DFT results

We ran DFT-HSE06 on PtAg₂Au in P4/mmm (remark: doubtful: the cell and its end members may not have kept one structure) and found that its energy relative to the composition-weighted average of PtAg₃ and PtAu₃ in their Pm3̄m forms is -34.16 meV atom⁻¹.

When Pt₂Ag₃Au₃ in Fmmm is calculated with DFT (LDA) (remark: doubtful: the cell and its end members may not have kept one structure), the energy relative to the composition-weighted average of PtAg₃ and PtAu₃ in their Pm3̄m forms is -36.29 meV atom⁻¹.